When cadmium germanium nitride (CdGeN2) (space group I-42d, #122) (biaxial ε∥ = +1.6%, (001) plane) is calculated with PET-OMat-S (machine-learned potential), the average volume per atom is 13.7 Å³ per atom.

We ran PBEsol on magnesium copper gallium germanide (Mg3CuGa3Ge2) (space group P-62m, #189) and found that its average volume per atom is 17.3 Å³ per atom.